Calculated properties

| formula | space group | method | net spin moment [μB per atom] |
|---|---|---|---|
| V3MoGa2C2 | P3m1 | r2SCAN | 0.04 |
| Na3V(SO4)3 | P-1 | r²SCAN+U | 0.11 |
| Rb2NpRu3O12 | P2 | r2SCAN | 0.05 |
| La2MgNi16 | R3m | r2SCAN | 0.37 |
| Ti3Co2Ir | P-3m1 | r2SCAN | 0.44 |
| Na3CrV3Se8 | R-3m | r2SCAN | 0.53 |
| ScTi2Mo | P4/mmm | r2SCAN | 0.36 |
| Ca4PdSn | C2/c | r2SCAN | 0.05 |
| Cu2CdMnS4 | I-42m | r2SCAN | 0.38 |
| Mg2FeMoO6 | P1 | r²SCAN+U | 0.00 |
| PbMn2OsO8 | Cmmm | r²SCAN+U | 0.00 |
| Ca12As5N2 | C2/m | r²SCAN+rVV10 | 0.15 |
| AgPdCl2F4 | P-1 | r2SCAN | 0.12 |
| Ni3Co2Te8 | C2/m | r2SCAN | 0.00 |
| Na4Ag3BaF12 | Im-3 | r2SCAN | 0.15 |
| BiCu2VO6 | P-1 | r2SCAN | 0.00 |